First-principles data

PBE0-D3(BJ) gives gaseous AsCl2I a d_As-Cl (central atom-ligand bond) of 2.172 Å, a d_As-I (central atom-ligand bond) of 2.548 Å, a q_IAO of the central As of 0.65 e and a central-atom As charge from Bader charge analysis of 1.13 e.